{"compound": "Cs₂Pu₃O₈(TeO₃)₂", "space_group": "P-1", "method": "r2SCAN meta-GGA", "DOS effective mass md* of the conduction band [m_e]": 11, "effective density of states at the conduction band edge at room temperature [cm⁻³]": 9.8e+20, "energy distance to the next-lowest conduction band with the same spin orientation [eV]": 0.12, "spin splitting between the conduction band edges [eV]": 0.06, "effective mass (holes) [m_e]": 6.5, "hole DOS mass mdh [m_e]": 6.3}
{"compound": "BaPm2F8", "space_group": "C2/m", "method": "r2SCAN meta-GGA", "DOS effective mass md* of the conduction band [m_e]": 1.1, "effective density of states at the conduction band edge at room temperature [cm⁻³]": 2.9e+19, "spacing of the two lowest CBs [eV]": 0.50, "effective mass (holes) [m_e]": 11, "hole DOS mass mdh [m_e]": 11, "valence band effective density of states Nv at room temperature [cm⁻³]": 8.8e+20}
{"compound": "cesium silver barium chloride Cs₂Ag₂BaCl₆", "space_group": "C2/m", "method": "r²SCAN+rVV10", "DOS effective mass md* of the conduction band [m_e]": 0.49, "effective density of states at the conduction band edge at room temperature [cm⁻³]": 8.5e+18, "spacing of the two lowest CBs [eV]": 1.42, "effective mass (holes) [m_e]": 2.8, "hole DOS mass mdh [m_e]": 3.0, "valence band effective density of states Nv at room temperature [cm⁻³]": 1.3e+20}
{"compound": "sodium thulium bismuth sulfide Na₃TmBi₂S₆", "space_group": "C2/m", "method": "r2SCAN meta-GGA", "DOS effective mass md* of the conduction band [m_e]": 1.4, "effective density of states at the conduction band edge at room temperature [cm⁻³]": 4.1e+19, "spacing of the two lowest CBs [eV]": 0.85, "effective mass (holes) [m_e]": 0.66, "hole DOS mass mdh [m_e]": 1.2, "valence band effective density of states Nv at room temperature [cm⁻³]": 3.2e+19}
{"compound": "potassium lithium neptunium telluride K₂Li₂NpTe₄", "space_group": "C2/m", "method": "r²SCAN+rVV10", "DOS effective mass md* of the conduction band [m_e]": 10, "effective density of states at the conduction band edge at room temperature [cm⁻³]": 8.3e+20, "energy distance to the next-lowest conduction band with the same spin orientation [eV]": 0.00, "effective mass (holes) [m_e]": 1.2, "hole DOS mass mdh [m_e]": 1.7, "valence band effective density of states Nv at room temperature [cm⁻³]": 5.6e+19}
{"compound": "InGeBr₃", "space_group": "Cmcm", "method": "r²SCAN+rVV10", "DOS effective mass md* of the conduction band [m_e]": 0.50, "effective density of states at the conduction band edge at room temperature [cm⁻³]": 9e+18, "spacing of the two lowest CBs [eV]": 0.32, "effective mass (holes) [m_e]": 0.65, "hole DOS mass mdh [m_e]": 1.4, "valence band effective density of states Nv at room temperature [cm⁻³]": 4e+19}
{"compound": "Tl2CeS3", "space_group": "C2/m", "method": "r²SCAN+rVV10", "DOS effective mass md* of the conduction band [m_e]": 19, "effective density of states at the conduction band edge at room temperature [cm⁻³]": 2.1e+21, "spacing of the two lowest CBs [eV]": 0.00, "effective mass (holes) [m_e]": 0.77, "hole DOS mass mdh [m_e]": 1.2, "valence band effective density of states Nv at room temperature [cm⁻³]": 3.4e+19}
{"compound": "AgBiTeSe", "space_group": "P63mc", "method": "r²SCAN+rVV10", "DOS effective mass md* of the conduction band [m_e]": 0.52, "effective density of states at the conduction band edge at room temperature [cm⁻³]": 9.5e+18, "spacing of the two lowest CBs [eV]": 0.00, "effective mass (holes) [m_e]": 1.7, "hole DOS mass mdh [m_e]": 4.0, "valence band effective density of states Nv at room temperature [cm⁻³]": 2e+20}
{"compound": "cesium copper fluoride Cs₃CuF₆", "space_group": "C2/m", "method": "r2SCAN meta-GGA", "DOS effective mass md* of the conduction band [m_e]": 41, "effective density of states at the conduction band edge at room temperature [cm⁻³]": 6.5e+21, "energy distance to the next-lowest conduction band with the same spin orientation [eV]": 0.00, "hole DOS mass mdh [m_e]": 29, "valence band effective density of states Nv at room temperature [cm⁻³]": 3.9e+21, "splitting between the top valence band and the next same-spin band [eV]": 0.00}
{"compound": "potassium sodium copper arsenide KNa₃Cu₂As₂", "space_group": "Pm", "method": "r2SCAN meta-GGA", "DOS effective mass md* of the conduction band [m_e]": 0.32, "effective density of states at the conduction band edge at room temperature [cm⁻³]": 4.6e+18, "spacing of the two lowest CBs [eV]": 0.57, "effective mass (holes) [m_e]": 0.85, "hole DOS mass mdh [m_e]": 2.2, "valence band effective density of states Nv at room temperature [cm⁻³]": 7.9e+19}
{"compound": "rubidium yttrium zinc selenide RbYZnSe₃", "space_group": "Cmcm", "method": "r²SCAN+rVV10", "DOS effective mass md* of the conduction band [m_e]": 0.92, "effective density of states at the conduction band edge at room temperature [cm⁻³]": 2.2e+19, "spacing of the two lowest CBs [eV]": 0.24, "effective mass (holes) [m_e]": 0.66, "hole DOS mass mdh [m_e]": 1.1, "valence band effective density of states Nv at room temperature [cm⁻³]": 2.9e+19}
{"compound": "Ba2AgAlS4", "space_group": "P21/c", "method": "r²SCAN+rVV10", "DOS effective mass md* of the conduction band [m_e]": 0.55, "effective density of states at the conduction band edge at room temperature [cm⁻³]": 1e+19, "spacing of the two lowest CBs [eV]": 0.41, "effective mass (holes) [m_e]": 1.2, "hole DOS mass mdh [m_e]": 2.0, "valence band effective density of states Nv at room temperature [cm⁻³]": 6.9e+19}